Calculated properties

1. rutile SnO₂, nearest-neighbor Zn_Sn–N_O pair, charge -2, spin 1/2, about C2v symmetry, nucleus: Zn with 1 N at 2.06 Å and 5 O at 2.06 to 2.14 Å, part of the defect, 2.06 Å from the atom with the most spin: PBEsol on HSE06 geometries (remark: the sign means little, as η is near 1) quadrupole coupling eQVzz/h of ⁶⁷Zn 14.6 MHz